Computed values

rev-vdW-DF2 predicts that the reaction Ir(EtCp)(cod)* → Ir(cod)* + (EtCp)* on Ir(111) precovered with 5.6 CO per nm² (1.61 nm² cell, cod: 1,5-cyclooctadiene) (remark: this method missed its lab check on clean surfaces' barriers; the barrier may be too high, as the path starts above the reactants' lowest state; DFT didn't follow the whole path; the clean surface's value is doubtful) has an energy of the transition state less that on the clean surface, both relative to the gas of 0.24 eV.

rev-vdW-DF2 gives NH3* → NH2* + H* on Ru(0001) at a MeCp precoverage of 1.9 nm⁻² (simulation cell of 1.59 nm² in the surface plane) (remark: this method missed its lab check on clean surfaces' barriers; the clean surface's cell may differ in width) an energy of the transition state less that on the clean surface, both relative to the gas of 0.18 eV.

rev-vdW-DF2 gives the reaction MoCpN(CO)* → MoCpN* + CO* on Mo(110) precovered with 10.7 O per nm² (simulation cell of 1.12 nm² in the surface plane) (remark: this method missed its lab check on clean surfaces' barriers; the layer has a lower arrangement that the search missed; the barrier may be far too high, as the path may not begin at the reactant's lowest pose; the layer rearranges into a higher form than its reference, and a lower one may exist; the clean surface was searched harder than the layer; it binds differently on the clean surface) an energy of the transition state less that on the clean surface, both relative to the gas of 2.00 eV.

optB88-vdW//rev-vdW-DF2 gives the reaction Rh(acac)(cod)* → Rh(cod)* + acac* on Rh(211) precovered with 11.2 H per nm² (1.78 nm² cell, acac: acetylacetonate, cod: 1,5-cyclooctadiene) (remark: the same calculation in rev-vdW-DF2 missed its lab check on clean surfaces' barriers; the clean surface was searched harder than the layer; only an estimate, as no saddle converged) an energy of the transition state less that on the clean surface, both relative to the gas of 1.24 eV.